First-principles data

According to DFT-PBEsol, the band of the O-H stretch of weakly hydrogen-bonded OH bonded to Si (2 modes per cell) at the reacting site after the step O-H* + Si(nPr)(OMe)3 → O-Si(nPr)(OMe)2* + MeOH on α-cristobalite SiO2(101) with 4.9 single silanols per nm² (1.6 nm² cell) (remark: the product may have lower forms) has a mean length of the stretching bonds of 0.981 Å.